compound & space group & functional & remark & formation energy per atom [eV/atom] \\
\hline
In₂GaTe₂S₂ & Pm & r²SCAN & doubtful: it includes the strain energy of another functional's geometry & -0.44 \\